DFT results

[r2SCAN+SOC] tetragonal BaAu2O2 (space group I41/amd, no. 141), neutral vacancy on the Ba sublattice, 30-site supercell, all Δμ = 0 relative to the elemental phases: defect formation enthalpy ΔHf = 6.1 eV
[r2SCAN] SrNbO3 (space group R-3c), (11-20) surface, 8.5 Å film: near-Fermi-level density of states (DOS, window half-width ≈ 0.2 eV) = 0.385 states/eV per atom
[rVV10] rhombohedral Co3Te4 (space group R-3m, no. 166), neutral vacancy on the Te sublattice (site 2 of 2), Co-rich limit, 28-atom supercell: defect formation enthalpy ΔHf = 1.6 eV
[r2SCAN] monoclinic ordered LiBa0.5Sr0.25Ca0.25Bi (space group C2/m, no. 12): incompressibility = 31 GPa
[PBEsol] orthorhombic Cr3Pt5 (space group Cmmm, no. 65) (remark: doubtful): aggregate compressional wave velocity VP = 4.994 km/s, polycrystalline shear wave velocity = 2.813 km/s, Debye temperature (elastic) = 386.4 K
[HSE06] monoclinic Sc2Pt7RhIn6 (space group Pm, no. 6) (remark: doubtful: the cells may differ in a second way, such as a distortion that only some of them made, so their differences needn't come from the stated change): near-Fermi-level density of states (DOS, window half-width ≈ 0.4 eV) = 0.303 states/eV per atom
[r2SCAN] tetragonal Ni6In2C (space group P4/mmm, no. 123): near-Fermi-level density of states (DOS, window half-width ≈ 0.4 eV) = 0.620 states/eV per atom
[HSE06] ordered Hf0.5Zr0.25Ti0.25Se2, 2D form: ionization potential = 6.0 eV
[PBEsol] Sn2GeSiO8 (space group Imm2): polycrystalline shear wave velocity = 3.970 km/s, Debye temperature (elastic) = 604.4 K
[HSE06] trigonal Sr2PtSn6 (space group P-3m1, no. 164), (10-10) slab, 11.6 Å thick: calculated band-gap energy = 0.0 eV
[PBEsol] D022 MoNi3 (space group I4/mmm), (100) surface, 7.1 Å film: near-Fermi-level density of states (DOS, window half-width ≈ 0.2 eV) = 0.891 states/eV per atom
[PET-MAD-S 1.6 (machine-learned potential)] Mg2Pd9In (space group P4/mmm), neutral Mg vacancy, 24-atom cell, from the pure elements: defect formation enthalpy ΔHf = 3.2 eV
[PBEsol] rhombohedral ZrTa2Ir2Ga2 (space group R-3m, no. 166), (10-11) slab, 3.7 Å thick: specific surface energy = 2.3 J/m²
[HSE06] CoNi7 (space group P-6m2) (remark: doubtful: the run may have ended in a false, metastable or unconverged electronic or spin state): near-Fermi-level density of states (DOS, window half-width ≈ 0.4 eV) = 0.524 states/eV per atom, spin polarisation in the vicinity of the Fermi level = -63.81 %, highest spin moment of any atom = 2.310 μB
[LDA] Sn2Ge2S6SeTe (space group Cm): calculated band-gap energy = 0.0 eV
[HISS] AuSn2 (space group C2/c): near-Fermi-level density of states (DOS, window half-width ≈ 0.2 eV) = 0.355 states/eV per atom